2H-LiNbS2
functional: r2SCAN
phonon free energy F_ph(50 K): 51 meV atom⁻¹
phonon free energy F_ph(100 K): 50 meV atom⁻¹
phonon free energy F_ph(200 K): 41 meV atom⁻¹
phonon free energy F_ph(298 K): 23 meV atom⁻¹
phonon free energy F_ph(600 K): -71 meV atom⁻¹
phonon free energy F_ph(1000 K): -254 meV atom⁻¹

SmCuO2 (space group R-3m)
functional: r2SCAN
phonon free energy F_ph(50 K): 52 meV atom⁻¹
phonon free energy F_ph(100 K): 49 meV atom⁻¹
phonon free energy F_ph(200 K): 34 meV atom⁻¹
phonon free energy F_ph(298 K): 10 meV atom⁻¹
phonon free energy F_ph(600 K): -100 meV atom⁻¹
phonon free energy F_ph(1000 K): -304 meV atom⁻¹

AgCrO2F2 (space group #11)
functional: r2SCAN+U
phonon free energy F_ph(50 K): 56 meV atom⁻¹
phonon free energy F_ph(100 K): 53 meV atom⁻¹
phonon free energy F_ph(200 K): 40 meV atom⁻¹
phonon free energy F_ph(298 K): 19 meV atom⁻¹
phonon free energy F_ph(600 K): -85 meV atom⁻¹
phonon free energy F_ph(1000 K): -279 meV atom⁻¹

La2CoInO6 (space group P21/c)
functional: r2SCAN+U
phonon free energy F_ph(50 K): 59 meV atom⁻¹
phonon free energy F_ph(100 K): 57 meV atom⁻¹
phonon free energy F_ph(200 K): 47 meV atom⁻¹
phonon free energy F_ph(298 K): 28 meV atom⁻¹
phonon free energy F_ph(600 K): -65 meV atom⁻¹
phonon free energy F_ph(1000 K): -246 meV atom⁻¹

SrMn3(P2O7)2 (space group #14)
functional: r2SCAN+U
phonon free energy F_ph(50 K): 88 meV atom⁻¹
phonon free energy F_ph(100 K): 86 meV atom⁻¹
phonon free energy F_ph(200 K): 78 meV atom⁻¹
phonon free energy F_ph(298 K): 63 meV atom⁻¹
phonon free energy F_ph(600 K): -15 meV atom⁻¹
phonon free energy F_ph(1000 K): -169 meV atom⁻¹

MgCoTeO6 (space group #163)
functional: r2SCAN+U
phonon free energy F_ph(50 K): 78 meV atom⁻¹
phonon free energy F_ph(100 K): 77 meV atom⁻¹
phonon free energy F_ph(200 K): 71 meV atom⁻¹
phonon free energy F_ph(298 K): 59 meV atom⁻¹
phonon free energy F_ph(600 K): -12 meV atom⁻¹
phonon free energy F_ph(1000 K): -160 meV atom⁻¹

scheelite-type lithium scandium tetrafluoride
functional: r2SCAN
phonon free energy F_ph(50 K): 60 meV atom⁻¹
phonon free energy F_ph(100 K): 59 meV atom⁻¹
phonon free energy F_ph(200 K): 50 meV atom⁻¹
phonon free energy F_ph(298 K): 34 meV atom⁻¹
phonon free energy F_ph(600 K): -53 meV atom⁻¹
phonon free energy F_ph(1000 K): -225 meV atom⁻¹

Mg4Ir7As6 (space group #229)
functional: r2SCAN
phonon free energy F_ph(50 K): 30 meV atom⁻¹
phonon free energy F_ph(100 K): 26 meV atom⁻¹
phonon free energy F_ph(200 K): 7 meV atom⁻¹
phonon free energy F_ph(298 K): -23 meV atom⁻¹
phonon free energy F_ph(600 K): -159 meV atom⁻¹
phonon free energy F_ph(1000 K): -398 meV atom⁻¹

VW3Se8 (space group #187)
functional: r2SCAN+rVV10
phonon free energy F_ph(50 K): 35 meV atom⁻¹
phonon free energy F_ph(100 K): 32 meV atom⁻¹
phonon free energy F_ph(200 K): 16 meV atom⁻¹
phonon free energy F_ph(298 K): -11 meV atom⁻¹
phonon free energy F_ph(600 K): -136 meV atom⁻¹
phonon free energy F_ph(1000 K): -360 meV atom⁻¹

MgMn2Te4 (space group Fd-3m)
functional: r2SCAN+rVV10
phonon free energy F_ph(50 K): 23 meV atom⁻¹
phonon free energy F_ph(100 K): 16 meV atom⁻¹
phonon free energy F_ph(200 K): -10 meV atom⁻¹
phonon free energy F_ph(298 K): -48 meV atom⁻¹
phonon free energy F_ph(600 K): -207 meV atom⁻¹
phonon free energy F_ph(1000 K): -478 meV atom⁻¹

Am4OBr6 (space group #186)
functional: r2SCAN+rVV10
phonon free energy F_ph(50 K): 19 meV atom⁻¹
phonon free energy F_ph(100 K): 10 meV atom⁻¹
phonon free energy F_ph(200 K): -21 meV atom⁻¹
phonon free energy F_ph(298 K): -64 meV atom⁻¹
phonon free energy F_ph(600 K): -240 meV atom⁻¹
phonon free energy F_ph(1000 K): -532 meV atom⁻¹

alpha-zirconium oxide phosphate
functional: r2SCAN
phonon free energy F_ph(50 K): 90 meV atom⁻¹
phonon free energy F_ph(100 K): 89 meV atom⁻¹
phonon free energy F_ph(200 K): 81 meV atom⁻¹
phonon free energy F_ph(298 K): 68 meV atom⁻¹
phonon free energy F_ph(600 K): -5 meV atom⁻¹
phonon free energy F_ph(1000 K): -154 meV atom⁻¹

PdCuAsO (space group #129)
functional: r2SCAN
phonon free energy F_ph(50 K): 38 meV atom⁻¹
phonon free energy F_ph(100 K): 34 meV atom⁻¹
phonon free energy F_ph(200 K): 16 meV atom⁻¹
phonon free energy F_ph(298 K): -12 meV atom⁻¹
phonon free energy F_ph(600 K): -138 meV atom⁻¹
phonon free energy F_ph(1000 K): -365 meV atom⁻¹

Fe3Ge2 (space group #166)
functional: r2SCAN
phonon free energy F_ph(50 K): 36 meV atom⁻¹
phonon free energy F_ph(100 K): 34 meV atom⁻¹
phonon free energy F_ph(200 K): 19 meV atom⁻¹
phonon free energy F_ph(298 K): -6 meV atom⁻¹
phonon free energy F_ph(600 K): -125 meV atom⁻¹
phonon free energy F_ph(1000 K): -342 meV atom⁻¹

barium tungstate (space group #14)
functional: r2SCAN
phonon free energy F_ph(50 K): 64 meV atom⁻¹
phonon free energy F_ph(100 K): 62 meV atom⁻¹
phonon free energy F_ph(200 K): 49 meV atom⁻¹
phonon free energy F_ph(298 K): 28 meV atom⁻¹
phonon free energy F_ph(600 K): -71 meV atom⁻¹
phonon free energy F_ph(1000 K): -257 meV atom⁻¹

BaY2S4 (space group #62)
functional: r2SCAN+rVV10
phonon free energy F_ph(50 K): 34 meV atom⁻¹
phonon free energy F_ph(100 K): 30 meV atom⁻¹
phonon free energy F_ph(200 K): 13 meV atom⁻¹
phonon free energy F_ph(298 K): -15 meV atom⁻¹
phonon free energy F_ph(600 K): -144 meV atom⁻¹
phonon free energy F_ph(1000 K): -373 meV atom⁻¹